Ir3NiSi2 (Fmmm) was studied in vdW-DF-cx (remark: doubtful: it includes the strain energy of another functional's geometry), where its formation energy equals -0.4 eV per atom.
Within optB88-vdW, SnAsO4 (I-4m2) is found to have a formation energy of -1.2 eV per atom.
trigonal Ta$_{4}$Nb$_{2}$C$_{3}$ (P3m1, trigonal) was studied in r2SCAN+rVV10, where its formation energy equals -0.7 eV per atom.
Within MS1, monoclinic Sr$_{4}$PbSeI$_{2}$ (P2/m, monoclinic) (remark: doubtful: it includes the strain energy of another functional's geometry) is found to have a formation energy of -1.4 eV per atom.
Within TM, P4Te3 (R-3m) (remark: doubtful: it includes the strain energy of another functional's geometry) is found to have a formation energy of 0.2 eV per atom.
Within DFT-PBEsol, triclinic LiCdInTe$_{2}$Se (P1, triclinic) (P1 atomic arrangement with 50% mixed pairs) is found to have a formation energy of -0.6 eV per atom.
Within PET-OMat-S (machine-learned potential), KAgCl3 (R-3c) is found to have a formation energy of -1.2 eV per atom.
Within PET-OMat-S (machine-learned potential), monoclinic Co$_{10}$CuNi (Cm, monoclinic) is found to have a formation energy of 0.0 eV per atom.
La3Cu2Li4 (C2/m) was studied in DFT-PBEsol, where its formation energy equals 0.0 eV per atom.
Within DFT (r2SCAN), Ti3ZrC4 (Cmmm) is found to have a formation energy of -1.0 eV per atom.
orthorhombic Mg$_{2}$AgAlS$_{4}$ (Aem2, orthorhombic) was studied in DFT (r2SCAN), where its formation energy equals -1.3 eV per atom.
Within PET-OMat-S (machine-learned potential), hexagonal Laves phase Mn$_{2}$Co$_{3}$Ge is found to have a formation energy of -0.1 eV per atom.
Within rSCAN, NbHfPb2O6 (Fm-3m, cubic) (remark: doubtful: it includes the strain energy of another functional's geometry) is found to have a formation energy of -2.5 eV per atom.
Within PET-OMat-S (machine-learned potential), cubic CuSi$_{2}$ (Fm$\bar{3}$m, cubic) is found to have a formation energy of 0.2 eV per atom.
ZrVS3Se (Pm) was studied in rVV10, where its formation energy equals -1.2 eV per atom.
tetragonal Ba$_{2}$Zn$_{7}$Ga (P$\bar{4}$m2, tetragonal) was studied in DFT-PBEsol, where its formation energy equals -0.2 eV per atom.
Within hybrid DFT (HSE06), hexagonal CaZnGe (P6$_{3}$/mmc, hexagonal) is found to have a formation energy of -0.6 eV per atom.
hexagonal LaLi$_{3}$Al$_{2}$ (P6/mmm, hexagonal) was studied in vdW-DF-cx, where its formation energy equals -0.1 eV per atom.
tetragonal TaW$_{6}$Al (P4/mmm, tetragonal) was studied in RPA@r2SCAN, where its formation energy equals 0.1 eV per atom.
Within DFT-PBEsol, tetragonal NiVGe (I4/mmm, tetragonal) is found to have a formation energy of -0.3 eV per atom.
rhombohedral AlInSe$_{2}$ (R3m, rhombohedral) was studied in DFT (r2SCAN), where its formation energy equals -0.7 eV per atom.
Within WC, Ti4CoAg (P4/mmm) is found to have a formation energy of -0.2 eV per atom.
orthorhombic Co$_{2}$PtMn (Pmmm, orthorhombic) was studied in DFT (r2SCAN), where its formation energy equals 0.0 eV per atom.
Au2Al (P63/mmc) was studied in RPA@PBEsol (remark: doubtful: it includes the strain energy of another functional's geometry), where its formation energy equals -0.3 eV per atom. Experiment gives Au2Al (γ) a formation enthalpy of -104.7 kJ/mol.
Within DFT-PBEsol, Ta2Pt2S6TeSe (Cm) is found to have a formation energy of -0.6 eV per atom.
monoclinic Ca$_{4}$Cd$_{2}$As$_{2}$BiSb (Cm, monoclinic) was studied in PET-OMAD-S+D3(BJ) (machine-learned potential), where its formation energy equals -0.9 eV per atom.
Within DFT-PBEsol, Tl4HClBr2 (P2/m) is found to have a formation energy of -0.5 eV per atom.
SrZrSb2 (R-3m) was studied in hybrid DFT (HSE06) (remark: doubtful: it includes the strain energy of another functional's geometry), where its formation energy equals -1.0 eV per atom.
Within DFT (LDA), cubic barium aluminum niobate (Fm$\bar{3}$m, cubic) (remark: doubtful: it includes the strain energy of another functional's geometry) is found to have a formation energy of -3.3 eV per atom.
trigonal ZrNb$_{3}$C$_{2}$P$_{2}$ (P3m1, trigonal) was studied in DFT (r2SCAN), where its formation energy equals -1.0 eV per atom.
MgScPt4Si2 (Amm2) was studied in PET-OMAD-S (machine-learned potential), where its formation energy equals -1.0 eV per atom.
tetragonal GdCu$_{2}$O$_{4}$ (I4$_{1}$/a, tetragonal) was studied in MACE-MPA-0 (machine-learned potential), where its formation energy equals -1.8 eV per atom.